RPBE gives PdPt2Ag12Au21 (Pmmm) (remark: on (001)) an electrochemical double layer capacitance per unit area at the RPBE level of 13.9 μF/cm² and a zero-charge potential calculated with the RPBE functional of 0.00 V.
RPBE gives bismuth indium selenide (Bi$_2$In$_2$Se$_5$) (P$\bar{3}$m1) (remark: on (0001)) an electrochemical double layer capacitance per unit area at the RPBE level of 12.0 μF/cm² and a zero-charge potential calculated with the RPBE functional of -0.13 V.
RPBE gives InSn4Bi (C2/m) (remark: on (112)) an electrochemical double layer capacitance per unit area at the RPBE level of 17.7 μF/cm² and a zero-charge potential calculated with the RPBE functional of -0.92 V.
RPBE gives epsilon-Ag3Sn (Pmmn) (remark: on (001)) an electrochemical double layer capacitance per unit area at the RPBE level of 14.6 μF/cm² and a zero-charge potential calculated with the RPBE functional of -0.57 V.